Calculated properties

r2SCAN meta-GGA gives CdBe7S5Se3 (P3m1) a lowest q = 0 optical phonon frequency ν_opt (minus sign if imaginary) of 38.56 cm⁻¹.